First-principles data

an ordered LaGa0.8Al0.2(110) slab in No. 123 (10.5 Å thin film) was studied in r2SCAN, where its work function equals 2.73 eV.

Within DD-r²SCANH, a neutral P vacancy (V(P)) in O8 P2 Rb1 Ta1 in No. 12 (36-site supercell) is found to have a computed widest gap near the Fermi level of 3.378 eV, a computed gap between filled and empty levels of 3.330 eV, a net spin moment of the cell of 3 μB and a largest spin moment on one atom of 0.679 μB.

Within optB88-vdW, B2 Nb3 in No. 127 is found to have a density of states within about 0.4 eV of the Fermi level of 0.322 states/eV per atom.

Within HSE06, a Cu1 F6 Li1 Na1(11-20) slab in No. 149 (5.0 Å thin film) is found to have a largest spin moment on one atom of 0.562 μB.